DFT results

InHg$_{2}$CuSe$_{4}$ [I-4, no. 82], -0.5% isotropic strain within the (001) plane by SevenNet-0 (machine-learned potential) -> energy relative to the unstrained structure 0.169 meV atom⁻¹, half-trace of the in-plane stress tensor (compression negative) -0.194 GPa
PtRb$_{2}$Se$_{2}$ [Immm, no. 71], under biaxial strain of +3.6% in the (100) plane, other dimensions fixed by PET-OMat-S (machine-learned potential) -> energy relative to the unstrained structure 11.98 meV atom⁻¹, half-trace of the in-plane stress tensor (compression negative) 1.608 GPa
Mg$_{3}$Sr$_{2}$O$_{5}$ [Immm, no. 71], +1.6% [001] uniaxial strain, lateral dimensions fixed by r2SCAN meta-GGA -> energy relative to the unstrained structure 2.368 meV atom⁻¹, σ$_{uniaxial}$ (tensile > 0) 3.591 GPa
Bi$_{2}$SnSe$_{2}$Te$_{2}$ [R3m, no. 160], -0.8% isotropic strain within the (0001) plane by rVV10 -> energy relative to the unstrained structure 0.858 meV atom⁻¹, half-trace of the in-plane stress tensor (compression negative) -0.532 GPa
Ga$_{2}$Al$_{2}$SbAs$_{3}$ [Pmm2, no. 25], +1.5% isotropic strain within the (001) plane by r2SCAN meta-GGA -> energy relative to the unstrained structure 3.707 meV atom⁻¹, half-trace of the in-plane stress tensor (compression negative) 1.597 GPa
zincblende CdS [F-43m, no. 216], -0.5% isotropic strain within the (110) plane by WC -> energy relative to the unstrained structure 0.432 meV atom⁻¹, half-trace of the in-plane stress tensor (compression negative) -0.445 GPa
rhombohedral perovskite NbKO$_{3}$, uniaxial strain ∥ [1-100]: -0.75% by TM -> energy relative to the unstrained structure 0.570 meV atom⁻¹, σ$_{uniaxial}$ (tensile > 0) -0.741 GPa
CuPt-ordered Ga$_{2}$AsSb [R3m, no. 160], +3% isotropic strain within the (0001) plane by r2SCAN meta-GGA -> energy relative to the unstrained structure 18.65 meV atom⁻¹, half-trace of the in-plane stress tensor (compression negative) 3.646 GPa
SiGe [P-3m1], +0.75% biaxial strain in the (0001) plane by DFT (PBEsol) -> energy relative to the unstrained structure 1.402 meV atom⁻¹, half-trace of the in-plane stress tensor (compression negative) 1.386 GPa
Cs2RbTlCl4 [I4/mmm], -2% uniaxial strain along [001] by PBEsol+D3(BJ) -> energy relative to the unstrained structure 2.514 meV atom⁻¹, σ$_{uniaxial}$ (tensile > 0) -1.170 GPa
CsPb2F5 [I4/mmm], -0.8% uniaxial strain along [100] by PET-MAD-S 1.6+D3(BJ) (machine-learned potential) -> energy relative to the unstrained structure 0.297 meV atom⁻¹, σ$_{uniaxial}$ (tensile > 0) -0.602 GPa
In$_{2}$CdGeSbAs$_{3}$ [Cm, no. 8], +1.5% [010] uniaxial strain, lateral dimensions fixed by DFT (PBEsol) -> energy relative to the unstrained structure 1.771 meV atom⁻¹, σ$_{uniaxial}$ (tensile > 0) 1.332 GPa
ZnNa$_{2}$SiS$_{2}$Se$_{2}$ [Fmm2, no. 42], -1.2% isotropic strain within the (010) plane by DFT-LDA -> energy relative to the unstrained structure 2.158 meV atom⁻¹, half-trace of the in-plane stress tensor (compression negative) -1.259 GPa
Mg$_{3}$HgSe$_{3}$Te [P3m1, no. 156], -2.4% isotropic strain within the (11-20) plane by PET-OMat-S+D3(BJ) (machine-learned potential) -> energy relative to the unstrained structure 4.465 meV atom⁻¹, half-trace of the in-plane stress tensor (compression negative) -1.022 GPa
GaLi$_{2}$ [Cmcm, no. 63], uniaxial strain ∥ [010]: -2% by PET-MAD-S 1.6 (machine-learned potential) -> energy relative to the unstrained structure 0.680 meV atom⁻¹, σ$_{uniaxial}$ (tensile > 0) -0.754 GPa
GeSc$_{2}$Te$_{4}$ [R-3m, no. 166], +1% isotropic strain within the (0001) plane by r2SCAN+rVV10 -> energy relative to the unstrained structure 1.607 meV atom⁻¹, half-trace of the in-plane stress tensor (compression negative) 0.870 GPa
zincblende InP [F-43m, no. 216], shear strain of +1.2% between the [110] and [001] directions by WC -> energy relative to the unstrained structure 0.495 meV atom⁻¹, shear stress τ 0.522 GPa
Hf$_{2}$N$_{2}$S [P-3m1, no. 164], uniaxial strain ∥ [0001]: +1.5% by vdW-DF-cx -> energy relative to the unstrained structure 2.190 meV atom⁻¹, σ$_{uniaxial}$ (tensile > 0) 3.341 GPa
V2MoCr [F-43m], +3% biaxial strain in the (001) plane, other dimensions held by PET-OMat-S (machine-learned potential) -> energy relative to the unstrained structure 34.01 meV atom⁻¹, half-trace of the in-plane stress tensor (compression negative) 12.68 GPa
wurtzite GaP [P6$_{3}$mc, no. 186], +3% isotropic strain within the (11-20) plane by r2SCAN meta-GGA -> energy relative to the unstrained structure 21.19 meV atom⁻¹, half-trace of the in-plane stress tensor (compression negative) 5.494 GPa
MgSe$_{2}$ [R-3m, no. 166], +3.6% isotropic strain within the (0001) plane by AM05 -> energy relative to the unstrained structure 16.10 meV atom⁻¹, half-trace of the in-plane stress tensor (compression negative) 2.778 GPa
Ag$_{4}$TeS$_{7}$ [P1, no. 1], +3.6% isotropic strain within the (001) plane by PET-OMat-S (machine-learned potential) -> energy relative to the unstrained structure 8.592 meV atom⁻¹, half-trace of the in-plane stress tensor (compression negative) 1.613 GPa
Sc3CoIn2 [P4/mmm], +2.4% biaxial strain in the (110) plane, other dimensions held by BEEF-vdW (remark: doubtful) -> energy relative to the unstrained structure 11.80 meV atom⁻¹
cubic AlSb, shear strain of +1.5% between the [110] and [001] directions by r2SCAN meta-GGA -> energy relative to the unstrained structure 0.854 meV atom⁻¹, shear stress τ 0.619 GPa